Calculated properties

HSE run on praseodymium disilicate (Pr₂Si₂O₇) in #2 (remark: 4f levels left out) finished: computed least direct gap = 6.43 eV